Crystal, Symmetry, System, Theory, Remark, Electron affinity (EA) [eV]
GeBi2Te4, R3m, "isolated sheet, 1 layer", DFT (LDA), doubtful, 5.0